Calculated properties

crystal	symmetry	system	theory	result	experimental value
tetragonal AgI	P4/nmm	-	optB86b-vdW	formation energy -0.18 eV/atom	AgI (iodargyrite, P63mc): formation enthalpy = -61.8 kJ/mol (298 K)
γ′-AlCu3	-	spin-orbit: if heavy	r2SCAN meta-GGA	resistivity at 300 K of a square wire 8 nm wide in r2SCAN, with any correction for spin-orbit coupling 12.7 μΩ cm	-
W3Si5Bi	P4/nmm	-	a learned potential, on a structure that the potential relaxed and DFT didn't	volume by a learned potential, on a structure that it relaxed and DFT didn't 15.31 Å³ per atom; formation energy by a learned potential, on a structure that it relaxed and DFT didn't -0.155 eV per atom; energy above rivals by a learned potential, on a structure that it relaxed and DFT didn't 94 meV per atom	-
Li2P2Si	Fdd2, #43	-	r2SCAN meta-GGA	net magnetic moment 0.00 μB/atom	-
SrAc2H4S2	I4/mmm	-	r2SCAN, averaged at 300 K, over all directions	mean hole mass 0.54 mₑ	-
LiSc2O3	P-3m1	-	anisotropic Eliashberg theory in PBEsol	superconducting temperature by anisotropic Eliashberg theory 15.0 K	-
SrIr2As2	I4/mmm	(103) surface	r2SCAN meta-GGA	work function 3.91 eV	-
Cd6InSb4I3	R3	-	r2SCAN+rVV10	net magnetic moment 0.00 μB/atom	-